[DFT (r2SCAN)] O vacancy near the interface of nitrided SiO2 on 4H-SiC(11-20), 2.0 Å into the amorphous SiO2 from interface 1, at a site bonded to 2 Si (remark: one site in one model; one charge is only metastable; the same calculation in HSE06 missed its lab check): transition level above valence band of 4H-SiC (+2/0) = -0.53 eV, transition level above valence band of 4H-SiC (+1/0) = -1.13 eV
[TASK] a C vacancy near the interface of Al2O3 on 4H-SiC(0001), 1.4 Å into the 4H-SiC from interface 1, the Si face, (0001), of 4H-SiC against Al2O3, at a site bonded to 4 Si (remark: one site in one model; the same calculation in HSE06 missed its lab check): transition level above valence band of 4H-SiC (0/-2) = 2.62 eV